Task: estimate the r²SCAN+rVV10 result for the reaction O-ZnCl* + H → O-Zn* + HCl (ligand's removal by a hydrogen atom; following O-H* + ZnCl2 → O-ZnCl* + HCl; the grafted Zn is bonded to one O and one OH of the surface) on hydroxylated α-cristobalite SiO2(101) with 4.9 single silanols per nm² (1.63 nm² surface cell).
Answer: d(H–Cl) at the TS (bond formed) 1.49 angstrom, TS bond length of the Zn–Cl bond that is cleaved 2.40 angstrom and lower bound on the imaginary mode frequency at the first-order saddle point 257 cm-1